DFT results

When an In atom (in C2H6In; bonded to 2 C, and to 2 O of the surface) of the adsorbed product of the step O-H* + InMe3 → O-InMe2* + CH4 on hydroxylated α-Al2O3(0001), with 15.3 bridging OH per nm² (coverage 0.73 per nm²) is calculated with PBEsol ΔSCF on r²SCAN+rVV10 geometries (remark: not checked against measurements; the product may have lower forms), the XPS chemical shift of In 3d5/2 referenced to In bound to 3 C in gaseous In(CH3)3 is -1.75 eV. We ran PBEsol ΔSCF on r²SCAN+rVV10 geometries on an In atom (bonded to 2 O of the surface) of intact adsorbed InCp on amorphous InGaZnO4 with 6.9 OH per nm² (coverage 0.86 per nm²) (remark: its lab check passed, but had no case like this; one small patch, and a learned potential made the glass; the surface is metastable, as it has a lower form; partly dissociated, with a bond stretched by over 18%) and found that its ΔBE(In 3d5/2) vs. the substrate peak is 0.64 eV. We ran r²SCAN ΔSCF on r²SCAN+rVV10 geometries on a surface In atom (bonded to 5 O, and to O of the adsorbate; 0.9 Å below the adsorbate-free surface's top heavy atom; one of 2 alike) beside reacted acetylacetone (enol) (split into C5H7O2 (on In) and H (on O)) on pristine bixbyite-type In2O3(111) (coverage 0.56 per nm²) (remark: other products may be lower) and found that its ΔBE(In 3d5/2) vs. the substrate peak is 0.14 eV, its In 3d5/2 BE shift from the substrate line (initial-state part only) is -0.01 eV and its screening component of the substrate-referenced indium 3d5/2 binding-energy shift is 0.15 eV. When an In atom (in C5H14InO; bonded to 2 C and O, and to O of the surface) of reacted InMe2(OiPr) (turned into C5H14InO (with H from the slab, on O)) on α-cristobalite SiO2(101) with 4.9 single silanols per nm² (coverage 0.61 per nm²) is calculated with HSE06 ΔSCF on r²SCAN+rVV10 geometries (remark: not checked against measurements; other products may be lower), the core-level In 3d5/2 binding-energy shift (relative to In bonded to O and 2 C in gaseous InMe2(OiPr)) is -0.27 eV. When an In atom (in CH3In; bonded to C, and to 2 Si of the surface) of reacted InMe3 (split into CH3In (on Si) and 2 × CH3 (on Si)) on Si(100)-(2×1), with one H on each dimer atom (coverage 0.85 per nm²) is calculated with r²SCAN ΔSCF on r²SCAN+rVV10 geometries (remark: not checked against measurements; other products may be lower), the XPS chemical shift of In 3d5/2 referenced to In bound to 3 C in gaseous In(CH3)3 is -1.36 eV, the initial-state part of the In 3d5/2 shift (relative to In bonded to 3 C in gaseous InMe3) is 1.13 eV and the final-state (screening) part of the In 3d5/2 shift (relative to In bonded to 3 C in gaseous InMe3) is -2.49 eV. We ran HSE06 ΔSCF on r²SCAN+rVV10 geometries on an In atom (in C2H6In; bonded to 2 C, and to 2 N of the surface) of the adsorbed product of the step N-H* + InMe3 → N-InMe2* + CH4 on β-Si3N4(0001) with 6.0 NH2 and 6.0 NH per nm² (coverage 0.67 per nm²) (remark: not checked against measurements; the product may have lower forms) and found that its XPS chemical shift of In 3d5/2 referenced to In bound to 3 C in gaseous In(CH3)3 is -2.76 eV.